{"compound": "Tc2MoV8", "space_group": "C2/m, #12", "method": "r²SCAN", "calculated density [g/cm^3]": 7.80, "energy relative to competing phases [meV per atom]": 3, "atomisation energy per atom [eV/atom]": 5.30, "D(EF) [per eV per atom]": 0.91}
{"compound": "InCa3N", "space_group": "Pm-3m, #221", "method": "r²SCAN", "calculated density [g/cm^3]": 3.46, "energy relative to competing phases [meV per atom]": 52, "atomisation energy per atom [eV/atom]": 3.46, "D(EF) [per eV per atom]": 0.59}
{"compound": "Ni7Te6O18Cl2", "space_group": "R-3, #148", "method": "r2SCAN+U", "calculated density [g/cm^3]": 5.22, "energy relative to competing phases [meV per atom]": -2}
{"compound": "FeMnYO5", "space_group": "Pbam, #55", "method": "r2SCAN+U", "calculated density [g/cm^3]": 5.25, "energy relative to competing phases [meV per atom]": -16}
{"compound": "FeAlCrO4", "space_group": "Imma", "method": "r²SCAN", "calculated density [g/cm^3]": 4.72, "energy relative to competing phases [meV per atom]": 26, "atomisation energy per atom [eV/atom]": 5.73}
{"compound": "In4Cu3Sr8N5", "space_group": "Immm, #71", "method": "r²SCAN", "calculated density [g/cm^3]": 5.26, "energy relative to competing phases [meV per atom]": -8, "atomisation energy per atom [eV/atom]": 3.61, "D(EF) [per eV per atom]": 0.15, "experiment": "density 5.26 g/cm³ (orthorhombic, single crystal, calculated from X-ray cell)"}
{"compound": "Mn3Ge5", "space_group": "P-4n2, #118", "method": "r²SCAN", "calculated density [g/cm^3]": 7.28, "energy relative to competing phases [meV per atom]": 151, "atomisation energy per atom [eV/atom]": 3.60, "D(EF) [per eV per atom]": 0.56}
{"compound": "GaTi2N", "space_group": "P6_3/mmc, #194", "method": "r²SCAN", "calculated density [g/cm^3]": 5.78, "energy relative to competing phases [meV per atom]": -41, "atomisation energy per atom [eV/atom]": 5.57, "D(EF) [per eV per atom]": 0.41, "experiment": "density 5.75 g/cm³ (hexagonal, from lattice parameters)"}
{"compound": "BeLiKH4", "space_group": "P6_3, #173", "method": "r²SCAN", "calculated density [g/cm^3]": 1.13, "energy relative to competing phases [meV per atom]": 6, "atomisation energy per atom [eV/atom]": 2.59}
{"compound": "SrIrO4", "space_group": "C2/c", "method": "r²SCAN", "calculated density [g/cm^3]": 6.32, "energy relative to competing phases [meV per atom]": 22, "atomisation energy per atom [eV/atom]": 5.00}
{"compound": "Pt2CaB", "space_group": "P6_222, #180", "method": "r²SCAN", "calculated density [g/cm^3]": 11.27, "energy relative to competing phases [meV per atom]": -11, "atomisation energy per atom [eV/atom]": 5.77, "D(EF) [per eV per atom]": 0.41}
{"compound": "NbZr2H6", "space_group": "Immm, #71", "method": "r²SCAN", "calculated density [g/cm^3]": 5.96, "energy relative to competing phases [meV per atom]": 14, "atomisation energy per atom [eV/atom]": 4.03, "D(EF) [per eV per atom]": 0.36}
{"compound": "Ba8P5H", "space_group": "I-4", "method": "r2SCAN+rVV10", "calculated density [g/cm^3]": 4.58, "energy relative to competing phases [meV per atom]": 7, "atomisation energy per atom [eV/atom]": 3.91}
{"compound": "Zr2B", "space_group": "R-3m, #166", "method": "r²SCAN", "calculated density [g/cm^3]": 6.29, "energy relative to competing phases [meV per atom]": 32, "D(EF) [per eV per atom]": 0.53}
{"compound": "V4CaO9", "space_group": "P4/n, #85", "method": "r2SCAN+U+rVV10", "calculated density [g/cm^3]": 3.84, "energy relative to competing phases [meV per atom]": 17}
{"compound": "MoMgO4", "space_group": "P-1, #2", "method": "r²SCAN", "calculated density [g/cm^3]": 4.68, "energy relative to competing phases [meV per atom]": 6, "atomisation energy per atom [eV/atom]": 5.60}
{"compound": "dhcp La", "space_group": "P6_3/mmc, #194", "method": "r²SCAN", "calculated density [g/cm^3]": 6.19, "energy relative to competing phases [meV per atom]": 0, "atomisation energy per atom [eV/atom]": 3.93, "D(EF) [per eV per atom]": 1.63, "experiment": "density 6.17 g/cm³ (hexagonal close-packed, 293 K), cohesive energy 435 kJ/mol (298 K, enthalpy of atomisation)"}
{"compound": "AgBa2O3", "space_group": "Immm, #71", "method": "r²SCAN", "calculated density [g/cm^3]": 6.56, "energy relative to competing phases [meV per atom]": -46, "D(EF) [per eV per atom]": 0.10}
{"compound": "AlCsO2", "space_group": "Fd-3m, #227", "method": "r²SCAN", "calculated density [g/cm^3]": 4.75, "energy relative to competing phases [meV per atom]": -161, "atomisation energy per atom [eV/atom]": 5.26}
{"compound": "Ca3LaCr2Ti2O12", "space_group": "Pm", "method": "r2SCAN+U", "calculated density [g/cm^3]": 4.83, "energy relative to competing phases [meV per atom]": 14}
{"compound": "pyrochlore In2Mn2O7", "method": "r²SCAN", "calculated density [g/cm^3]": 6.53, "energy relative to competing phases [meV per atom]": -15, "atomisation energy per atom [eV/atom]": 4.78}
{"compound": "Fe11ReY", "space_group": "Imm2, #44", "method": "r²SCAN", "calculated density [g/cm^3]": 8.53, "energy relative to competing phases [meV per atom]": 67, "atomisation energy per atom [eV/atom]": 4.81, "D(EF) [per eV per atom]": 0.57}
{"compound": "Co2Sc5", "space_group": "C2/c, #15", "method": "r²SCAN", "calculated density [g/cm^3]": 4.14, "energy relative to competing phases [meV per atom]": 38, "atomisation energy per atom [eV/atom]": 4.36, "D(EF) [per eV per atom]": 1.12}
{"compound": "MgZn2O3", "space_group": "Imm2", "method": "r2SCAN+rVV10", "calculated density [g/cm^3]": 4.80, "energy relative to competing phases [meV per atom]": 55, "atomisation energy per atom [eV/atom]": 4.35}